Simulation summary

At the mBEEF level, NiCr2 (Fmmm) shows a V/N of 11 Å3/atom.